Ti3Ru3Ge2Si (#189) was studied in r²SCAN, where its shear modulus equals 95 GPa and its Young's modulus equals 247 GPa.
Within r²SCAN+rVV10, Tl3PbInTe3 (Fmm2) is found to have a shear modulus of 16 GPa and a Young's modulus of 40 GPa.
Within r²SCAN, GdCu (Pm-3m) is found to have a shear modulus of 35 GPa and a Young's modulus of 90 GPa.
TiVSb (titanium vanadium antimonide) (#139) was studied in GGA-PBE, where its shear modulus equals 41 GPa and its Young's modulus equals 111 GPa.
Within r²SCAN, Ni3InH (nickel indium hydride) (#221) is found to have a shear modulus of 81 GPa and a Young's modulus of 211 GPa.
Within r²SCAN, HfCuGe2 (P4/nmm) is found to have a shear modulus of 77.3 GPa and a Young's modulus of 194 GPa.
Ni6AlSe2 (nickel aluminum selenide) (#119) (treated as non-magnetic) was studied in GGA-PBE, where its shear modulus equals 45 GPa and its Young's modulus equals 122 GPa.
Sc2TiB5C (#38) was studied in r²SCAN+rVV10, where its shear modulus equals 237 GPa and its Young's modulus equals 529 GPa.
LiCN (Pnma) was studied in GGA-PBE, where its shear modulus equals 4.5 GPa and its Young's modulus equals 12 GPa.
D022 VAl3 (I4/mmm) was studied in r²SCAN, where its shear modulus equals 111 GPa and its Young's modulus equals 260 GPa.
TaC (tantalum carbide) (#194) was studied in r²SCAN, where its shear modulus equals 147 GPa and its Young's modulus equals 384 GPa. In experiments on TaC (Fm-3m), the shear modulus is 221 GPa and the Young's modulus is 560 GPa.
La3Ru4Sn4 (I-43m) was studied in r²SCAN, where its shear modulus equals 33 GPa and its Young's modulus equals 89 GPa.